GW (G0W0@r²SCAN) predicts that the (11$\bar{2}$0) face of YAlCO (space group P6$_{3}$mc, hexagonal) (6.9-Å-thick slab) has a calculated electronic band gap of 2.8 eV.
r2SCAN meta-GGA gives the (100) face of In$_{4}$GaAs$_{5}$ (indium gallium arsenide) (space group I$\bar{4}$, tetragonal) (14.2-Å-thick slab) a conduction band minimum below the vacuum level of 3.8 eV.